Relaxed structures from a DFT study of the gas-phase insertion Ti(N(CH3)2)2Cl2 + SiCl2 → Ti(N(CH3)2)2(SiCl3)Cl

They can include metastable forms and fragments. Learned potentials proposed many of the starting structures.

A free molecule (4 C, 4 Cl, 12 H, 2 N, 1 Si and 1 Ti atoms, singlet), relaxed in ωB97X-D3(BJ):
24
pbc="F F F"
Ti -0.183 -0.841 0.449
C -2.924 -0.316 0.223
H -2.831 -1.412 0.255
H -3.374 -0.043 -0.747
H -3.607 -0.007 1.034
N -1.618 0.32 0.378
C -1.675 1.765 0.265
H -2.311 2.192 1.061
H -0.674 2.206 0.35
H -2.091 2.062 -0.714
C 2.039 1.17 0.733
H 1.224 1.903 0.682
H 2.619 1.363 1.652
H 2.696 1.334 -0.139
N 1.519 -0.184 0.734
C 2.569 -1.199 0.797
H 3.126 -1.125 1.747
H 3.274 -1.078 -0.042
H 2.138 -2.21 0.732
Cl -0.587 -2.956 1.051
Cl 1.669 -1.91 -2.77
Si 0.092 -0.808 -2.025
Cl 0.477 1.15 -2.593
Cl -1.566 -1.375 -3.114

The reactants' complex (4 C, 4 Cl, 12 H, 2 N, 1 Si and 1 Ti atoms, singlet), relaxed in ωB97X-D3(BJ):
24
pbc="F F F"
Ti -0.258 0.769 -0.54
C 1.775 -0.731 0.957
H 2.424 -0.188 1.669
H 2.322 -1.629 0.615
H 0.871 -1.047 1.492
N 1.43 0.12 -0.167
C 2.594 0.55 -0.928
H 3.161 -0.33 -1.281
H 2.292 1.131 -1.809
H 3.264 1.173 -0.308
C -2.487 -0.582 0.966
H -2.363 -1.294 1.802
H -2.653 0.417 1.384
H -3.387 -0.875 0.396
N -1.315 -0.599 0.112
C -1.053 -1.918 -0.456
H -0.134 -1.912 -1.056
H -1.883 -2.226 -1.116
H -0.945 -2.668 0.348
Cl -0.372 0.51 -2.77
Cl -0.415 1.967 1.753
Cl -2.415 2.409 -0.648
Si -1.055 3.703 0.487
Cl 0.601 3.25 -0.902
